Calculated properties

AgCdGaTe3 (Cm, no. 8), Cm-ordered, unlike-pair fraction 57%
functional: r2SCAN
remark: doubtful: the gap is so narrow that the bands may be inverted
hole conductivity effective mass (directional harmonic mean): 0.136 m_e

Zr2HfCu3 (P4/mmm, no. 123)
functional: PBEsol
V/N: 16.6 A^3/atom

La3Zn4Sn2 (C2/m, no. 12)
functional: r2SCAN
ΔHf: -0.63 eV atom⁻¹

BaVAs2O8 (C2/m, no. 12)
functional: HSE06
calculated bandgap: 2.79 eV

RuPtCuAl (F-43m, no. 216)
functional: PBEsol
V/N: 13.7 A^3/atom

MnFePdNi (Pmmm), at 3 GPa
functional: TPSS
V/N: 12.3 A^3/atom

Zr6CAs (R-3)
functional: HSE06
lowest zone-center optical phonon frequency (negative if imaginary): 56.50 1/cm

ZnCu7 (Fm-3m, no. 225)
functional: HSE06
calculated bandgap: 0.00 eV

rutile VO2 (P4_2/mnm, no. 136), [001]–[100] shear strain: +4.5%
functional: PBEsol+DMFT
highest long-lived on-site d-electron moment in the paramagnetic (PM) phase: 0.646 μ_B
max. instantaneous d moment: 1.574 μ_B
m*/m_band: 2.018

TiMo2Ni (R-3m, no. 166)
functional: r2SCAN
V/N: 14.8 A^3/atom

TaNbI6Br2 (C2, no. 5), -1.5% axial strain in the [010] direction
functional: r²SCAN+D3(BJ)
V/N: 34.4 A^3/atom

Rb3ErV2O8 (P-3m1, no. 164)
functional: r2SCAN
remark: not the ground state
ΔHf: -2.86 eV atom⁻¹